First-principles data

formula & symmetry & functional & result \\
\hline
CdNaRbO$_{2}$ & C2/m & r2SCAN+D3(BJ) & volume 18.1 Å³ per atom \\
Dy$_{2}$AsO$_{2}$ & I4/mmm & GGA-PBEsol & magnetic moment 2.01 μB per atom \\
La$_{2}$AsTe & C2/m & r2SCAN meta-GGA & lattice constant a 6.351 Å; lattice constant b 6.345 Å; lattice constant c 6.347 Å; density 6.237 g/cm³; mean distance to the nearest neighbour 3.172 Å; mean distance from As to its 6 nearest neighbours 3.174 Å \\
Au$_{5}$Sc & P$\bar{6}$2m & HISS & bulk modulus 136 GPa \\